- RbYS2 (10-14) on beryllium oxide (10-10): r2SCAN+rVV10 with HSE06 band edges Ev(film) - Ev(substrate) 2.50 eV, Ec(film) - Ec(substrate) -3.87 eV
- Pmmn Ag3Sn(100) on P6/mmm NbB2(0001): r2SCAN+rVV10 W_sep 3.62 J/m², shortest interatomic distance across the interface 2.94 Å, ΔΦ (film relative to the substrate) -0.14 eV
- pentatantalum trisilicide/silicon (111) stack, with interfacial Se: r2SCAN interfacial energy σ 1.28 J/m²
- niobium dioxide (100) on RbHoO2 (0001): r2SCAN+rVV10 with HSE06 band edges (remark: 4f levels left out) Ev(film) - Ev(substrate) -0.31 eV, Ec(film) - Ec(substrate) -3.86 eV